Calculated properties

Calculations on ordered In0.5Ga0.5P(010) in Cm (t_film = 8.0 Å) with r2SCAN+SOC yield a valence band maximum below the vacuum level of 5.52 eV.
Calculations on the (100) surface of ZrTiSi4 in Pmma (7.2 Å film) with HSE06 hybrid DFT yield a computed band gap E_g of 0.00 eV.
With HSE06 hybrid DFT, we obtain for half-Heusler HfRuSb(110) (t_film = 4.4 Å) a computed band gap E_g of 0.00 eV.
With WC, we obtain for Ga_Ge in TaMn2Ge in P4/mmm (Ga doping level: 25%) a density of states N(E) averaged over approximately E_F ± 0.4 eV of 0.786 states/eV per atom, a spin polarisation near the Fermi level of -53.74 %, a net spin magnetization integrated over the cell of 4.693 μB and a largest single-site spin moment (m_max) of 0.680 μB.